r2SCAN run on amorphous In-Ga-Zn oxide (In:Ga:Zn = 3:1:2), In atom (bonded to 5 O; 3.24 Å from the defect) at an O vacancy (charge +2; the missing O was bonded to 3 In and 1 Zn; nearest metals In at 2.4 Å, In at 2.4 Å, In at 2.4 Å, Zn at 2.9 Å and In at 3.2 Å) (remark: not checked against measurements; a learned potential made the glass; without the cell's charged background, about 0.2 eV higher per unit of positive charge; with the core hole its sign may differ) finished: initial-state In 1s binding energy relative to the average for indium in the defect-free film = 0.04 eV, defect-induced initial-state shift in the In 1s binding energy of the same atom = -0.10 eV
r2SCAN run on amorphous InGaZnO4, In atom (bonded to 6 O; to 5 O without the defect; 3.95 Å from the defect) at an O vacancy (charge +2; the missing O was bonded to 1 In, 1 Ga and 1 Zn; nearest metals Ga at 2.1 Å, Zn at 2.1 Å, In at 2.5 Å, Ga at 3.0 Å and Zn at 3.4 Å) (remark: not checked against measurements; a learned potential made the glass; without the cell's charged background, about 0.2 eV higher per unit of positive charge; with the core hole its sign may differ) finished: initial-state In 1s binding energy relative to the average for indium in the defect-free film = 0.07 eV, defect-induced initial-state shift in the In 1s binding energy of the same atom = 0.46 eV
r2SCAN run on In2O3 in the amorphous phase, In atom (bonded to 5 O; 3.37 Å from the defect) at interstitial H (charge -1; as H on metal; nearest metals In at 1.8 Å, In at 2.2 Å, In at 2.8 Å, In at 3.4 Å and In at 3.5 Å) (remark: not checked against measurements; a learned potential made the glass; usually not the lowest form at this charge; without the cell's charged background, about 0.2 eV higher per unit of positive charge; with the core hole its sign may differ) finished: initial-state In 1s binding energy relative to the average for indium in the defect-free film = -0.37 eV, defect-induced initial-state shift in the In 1s binding energy of the same atom = -0.08 eV
r2SCAN run on amorphous In-Ga-Zn oxide (In:Ga:Zn = 4:2:3), In atom (bonded to 5 O; to 4 O without the defect; 3.15 Å from the defect) at interstitial H (charge -1; as H on metal; nearest metals In at 1.8 Å, In at 2.2 Å, Zn at 2.4 Å, In at 2.5 Å and In at 3.1 Å) (remark: not checked against measurements; a learned potential made the glass; usually not the lowest form at this charge; without the cell's charged background, about 0.2 eV higher per unit of positive charge; with the core hole its sign may differ) finished: initial-state In 1s binding energy relative to the average for indium in the defect-free film = -0.16 eV, defect-induced initial-state shift in the In 1s binding energy of the same atom = -0.26 eV